ordered Hg₀.₅Zn₀.₅S₀.₂₅Te₀.₅Se₀.₂₅ in Pm
functional: PET-OMAD-S (machine-learned potential)
compression modulus: 50 GPa

Ag₂ZnGeSe₂Te₂ in C2
functional: HSE06
formation enthalpy: -0.33 eV/atom